Calculated properties

## monoclinic Bi₂FeF₈ (space group C2/m)
DFT-HSE06 results
minimum first-shell distance around Bi: 2.133 Å
first-shell Bi bond distance (max.): 2.831 Å

## monoclinic In₇GaAs₄Bi₄ (space group Pm)
DFT-r2SCAN results
minimum first-shell distance around Bi: 2.728 Å
first-shell Bi bond distance (max.): 2.932 Å

## monoclinic SnGeBi₄Te₈ (space group Cm)
r2SCAN+D3(BJ) results
minimum first-shell distance around Bi: 3.043 Å
first-shell Bi bond distance (max.): 3.283 Å

## monoclinic Na₄Cd₄P₂BiSb (space group Pm)
DFT-PBEsol results
minimum first-shell distance around Bi: 2.955 Å
first-shell Bi bond distance (max.): 3.037 Å

## monoclinic Bi₂Sb₂STe₅ (space group P2/m)
HSE06+D3 results
minimum first-shell distance around Bi: 3.027 Å
first-shell Bi bond distance (max.): 3.173 Å

## monoclinic Bi₄Te₄SeS (space group P2/m)
HSE06+D3 results
minimum first-shell distance around Bi: 3.010 Å
first-shell Bi bond distance (max.): 3.070 Å